Simulation summary

| Compound | Space group | System | Theory | Result |
|---|---|---|---|---|
| B2 NiAl | Pm-3m | -2% uniaxial strain along [111] | DFT-LDA | lowest optical phonon at the zone centre (negative if imaginary) 314.0 cm⁻¹ |
| LaYLu2O6 | P-3m1 | - | GGA-PBE | lowest optical phonon at the zone centre (negative if imaginary) 58.39 cm⁻¹; mean electronic relative permittivity 4.125; long-wavelength refractive index (mean over directions) 2.031; birefringence (extraordinary less ordinary index) -0.038 |
| Si2GeSn | Pm | +1.5% biaxial strain in the (010) plane | r²SCAN | lowest optical phonon at the zone centre (negative if imaginary) 50.18 cm⁻¹ |
| monoclinic TaW3Mo3 | Cm, #8 | - | SevenNet-0 (machine-learned potential) | lowest optical phonon at the zone centre (negative if imaginary) 55.55 cm⁻¹ |
| trigonal SnHg2SeTe2 | P-3m1, #164 | - | PET-OMat-S (machine-learned potential) | lowest optical phonon at the zone centre (negative if imaginary) -41.44 cm⁻¹ |
| monoclinic CoPt2NiSi4 | Pm, #6 | - | PET-OMat-S (machine-learned potential) | lowest optical phonon at the zone centre (negative if imaginary) 94.49 cm⁻¹ |
| YSc3AlN5 | R3m | - | PET-OMat-S (machine-learned potential) | lowest optical phonon at the zone centre (negative if imaginary) 107.8 cm⁻¹ |
| fluorite-type NiSi2 | - | +2.4% axial strain in the [001] direction | GGA-PBE | lowest optical phonon at the zone centre (negative if imaginary) 289.4 cm⁻¹ |
| cubic WCoNi2 | F-43m, #216 | - | SevenNet-l3i5 (machine-learned potential) | lowest optical phonon at the zone centre (negative if imaginary) 129.8 cm⁻¹ |
| naquite (FeSi) | - | P = 16 GPa | PET-OMAD-S (machine-learned potential) | lowest optical phonon at the zone centre (negative if imaginary) 218.3 cm⁻¹ |
| trigonal CaGaGeH | P3m1, #156 | ε_biax = +1% in the (0001) plane | r²SCAN | lowest optical phonon at the zone centre (negative if imaginary) 138.8 cm⁻¹ |
| orthorhombic Li2Bi2Se3S | Imm2, #44 | - | PET-MAD-S 1.6 (machine-learned potential) | lowest optical phonon at the zone centre (negative if imaginary) -89.50 cm⁻¹ |